Simulation summary

ZrSnSe4, sheet; r²SCAN; work function Φ 6.05 eV
Co₂NiAg intermetallic (R3m); GGA-PBEsol; a 2.582 Å; unit-cell edge length c 25.08 Å; crystallographic density Dx 9.788 g/cm^3; nearest-neighbor distance averaged over all atoms 2.452 Å
orthorhombic MgN₂Si (Pna2₁), -1.2% biaxial strain in the (010) plane; GGA-PBEsol; volume 10.5 Å^3/atom
cubic O₃PbZr; GGA-PBEsol; calculated bandgap energy 2.31 eV
ordered AlP₀.₈₇₅As₀.₁₂₅ (Pmm2), +2% uniaxial strain along [010], other dimensions held; GGA-PBE (remark: doubtful); electron effective mass m* 0.34 mₑ
GaAlNP (P3m1), +1% biaxial strain in the (0001) plane; LDA (remark: without LO-TO splitting); highest phonon wavenumber at q = 0 (without LO–TO splitting) 555 cm^-1
HHf₂NaO₅ (Cm); BLYP; calculated lowest direct band-gap energy E_dir 3.025 eV
ordered Ta₀.₅Nb₀.₅N (P-6m2); PET-MAD-S 1.6 (machine-learned potential); lowest optical-branch frequency at the BZ center (negative for an imaginary mode) 172.2 cm^-1
niobium oxide NbO₂ (I4₁/a), -2.4% uniaxial strain along [001]; r²SCAN; ΔE vs. the undeformed cell 6.436 meV per atom; uniaxial stress (tension positive) -7.175 GPa
C₄Ge₄Pb₃Si₅ (P3m1), at 5 GPa; r²SCAN; crystallographic density Dx 6.367 g/cm^3; nearest-neighbor distance averaged over all atoms 2.151 Å; mean first-shell distance at the Pb site 2.224 Å
cadmium tin oxide CdSn₃O₄ (Cm); rev-vdW-DF2; avg. NN distance at the Cd site (5 neighbors) 2.429 Å
ordered ZnMnSe₀.₅Te₁.₅ (P3m1); SevenNet-l3i5 (machine-learned potential) (remark: without LO-TO splitting); highest phonon wavenumber at q = 0 (without LO–TO splitting) 154 cm^-1